Calculated properties

We ran Stillinger-Weber (force field) on ZnCd5S2Se4 [R3, no. 146] and found that its B0 is 58 GPa.

When ordered Cd0.6Zn0.2Hg0.2Se0.2Te0.8 [C222, no. 21] is calculated with SevenNet-0 (machine-learned potential), the B0 is 37 GPa.

We ran SevenNet-l3i5 (machine-learned potential) on ordered RbCd4As1.5P1.5 [P2/m, no. 10] and found that its B0 is 30 GPa.

We ran PET-OMAD-S (machine-learned potential) on Sn8Ge4Pb3Si [P3m1, no. 156] and found that its B0 is 43 GPa.

When Ga2TeSe [P-6m2] is calculated with MACE-MPA-0+D3(BJ) (machine-learned potential), the B0 is 31 GPa.

When spinel cadmium gallate is calculated with MACE-MPA-0+D3(BJ) (machine-learned potential), the B0 is 158 GPa.

We ran PBEsol on Mg5Zn2O7 [C2/m] and found that its B0 is 165 GPa.

We ran MACE-MPA-0+D3(BJ) (machine-learned potential) on Al3As2PO12 [C2, no. 5] and found that its B0 is 33 GPa.

When Fe2CoNiB2 [Fmm2, no. 42] is calculated with MACE-MPA-0 (machine-learned potential), the B0 is 229 GPa.

When ordered Hf0.25Zr0.75N [Pm-3m, no. 221] is calculated with PET-OMAD-S (machine-learned potential), the B0 is 249 GPa.

When ordered In0.25Al0.625Ga0.125 [Fmmm, no. 69] is calculated with PET-OMat-S (machine-learned potential), the B0 is 48 GPa.

When GaBP2 [R3m, no. 160] is calculated with MACE-MPA-0 (machine-learned potential), the B0 is 95 GPa.